DFT results

## tetragonal AgCd₂InSe₄ (I4̄2m)
r²SCAN+rVV10 results
density: 5.65 g/cm³
energy above competing phases: 1 meV/atom
cohesive energy: 3.01 eV/atom

## hexagonal Hg₂Tl₆Sb (P6̄2m)
r2SCAN meta-GGA results
magnetic moment: 0.0 μB/atom

## LaCo2B2 (I4/mmm)
r2SCAN meta-GGA results
bulk modulus: 144 GPa

## orthorhombic Y₃CuO (Cmcm)
r²SCAN, for the best-conducting or the mean polarisation results
remark: above a zero of ε1 at 3.38 eV that is too damped to count
energy of the lowest plasmon for the best-conducting or the mean polarisation: 12.69 eV

## monoclinic AlIrSe₄ (P2/m), no spin
r²SCAN+rVV10 results
formation energy: -0.5 eV/atom

## monoclinic La₃CS₂ (C2/m), (131) face
r2SCAN meta-GGA results
work function: 2.2 eV

## tetragonal FeCo₄Al₃ (P4/mmm)
r2SCAN meta-GGA results
bulk modulus: 192 GPa

## cubic Sr₂YTaO₆ (Fm3̄m)
r2SCAN meta-GGA results
bulk modulus: 153 GPa

## SrZrO3 (Pnma)
a photodiode's simulation (drift-diffusion, with HSE06's gap and AMSET on r²SCAN's bands) results
bandwidth-efficiency product: 0.00 GHz
quantum efficiency at 248 nm: 0.00 %

## Cu2BeSiTe4 (I-4), temperature: 300
r2SCAN meta-GGA results
lattice thermal conductivity along c at 300 K by the Boltzmann equation in r2SCAN: 11.35 W/(m K)

## rhombohedral Ga₇Te₁₀ (R32)
r²SCAN+rVV10 results
shear modulus: 18 GPa
Young's modulus: 43 GPa

## Mo3Ir (Pm-3n)
r²SCAN, from the Fermi surface results
mean plasma frequency: 4.32 eV

## trigonal Gd₃As₂Te (P3̄m1)
r2SCAN meta-GGA results
shear modulus: 47 GPa
Young's modulus: 117 GPa

## tetragonal Ga₂TeS₂ (I4₁md)
r²SCAN+rVV10 results
lowest optical vibration at Γ: 55 cm⁻¹
highest vibration at Γ, with the longitudinal shift: 392 cm⁻¹
mean frequency of the polar vibrations: 132 cm⁻¹

## Zr2NiGe2 (C2/m)
r2SCAN meta-GGA results
magnetic moment: 0.0 μB/atom

## triclinic BiRuO₅ (P1)
r²SCAN+rVV10 results
largest atomic moment: 0.43 μB
magnetisation: 0.00 T
lead of parallel spins over the best other order: -4 meV per magnetic atom

## orthorhombic Cu₂ZnSiS₄, (110) face
r²SCAN+rVV10 results
surface energy: 0.5 J/m2

## rhombohedral ordered CaTe₀.₂₅Se₀.₇₅ (R3m)
Boltzmann equation in r²SCAN+rVV10 results
share of the lattice thermal conductivity that is tunnelling between modes at 300 K by the Boltzmann equation in r2SCAN: 4.25 %
ratio of the best direction's lattice thermal conductivity to the worst's at 300 K by the Boltzmann equation in r2SCAN: 2.32
lattice thermal conductivity in its worst direction at 300 K by the Boltzmann equation in r2SCAN: 1.23 W/(m K)
mean width of the phonons, as a share of their frequency, at 300 K by the Boltzmann equation in r2SCAN: 2.10 %
mean lattice thermal conductivity at 300 K by the Boltzmann equation in r2SCAN: 2.31 W/(m K)
mean lattice thermal conductivity in r2SCAN with dispersion forces at 300 K in grains of 20 nm: 1.44 W/(m K)

## Cu2HgSnTe3S (Cm)
r²SCAN, harmonic results
top of the phonon spectrum by r2SCAN: 295 cm⁻¹
lowest phonon among the waves that double the cell (negative if imaginary) by r2SCAN: 26 cm⁻¹
ratio of the lowest phonon gap's upper edge to its lower (1 if there is no gap) by r2SCAN: 1.08
root-mean-square displacement of Cu along one axis at 0 K by r2SCAN: 0.0546 Å
mean frequency of Cu's vibrations by r2SCAN: 114 cm⁻¹
mean force constant of Cu by r2SCAN: 58 N/m

## tetragonal ordered Mg₀.₂₅Zn₀.₇₅Te (I4̄2m)
PBEsol, with the gap widened to HSE06's results
electronic permittivity with the gap widened to HSE06's: 7.0
static permittivity with the gap widened to HSE06's: 9.8

## orthorhombic SrLa₅In₆ (Immm)
r2SCAN meta-GGA results
London penetration depth without defects in r2SCAN, with any correction for spin-orbit coupling: 76 nm
coherence length without defects in r2SCAN, with any correction for spin-orbit coupling: 1754 nm
product of λ and the phonons' mean square energy in r2SCAN, with any correction for spin-orbit coupling: 37 meV²
logarithmic mean energy of the phonons that couple in r2SCAN, with any correction for spin-orbit coupling: 6.3 meV
thermodynamic critical field at 0 K: 2 mT

## orthorhombic Zr₃NiC (Cmcm)
r2SCAN meta-GGA results
magnetic moment: 0.0 μB/atom

## monoclinic Rb₂WO₄ (C2/m)
a fit to the RPA's screening (on r²SCAN's bands) results
inverse range of the screening: 1.33 Å⁻¹

## monoclinic Ga₂AlTe₃ (C2/m)
r²SCAN with the gap of HSE06, with independent particles results
highest principal long-wave refractive index: 2.76
energy of the single oscillator that stands for its dispersion: 4.8 eV